Calculated properties

Q: What does BEEF-vdW give for FePd (#70)?
A: The volume per atom is 14.2 Å³/atom.

Task: estimate the WC result for MgCd2Se3 (P3m1).
Answer: volume per atom 27.8 Å³/atom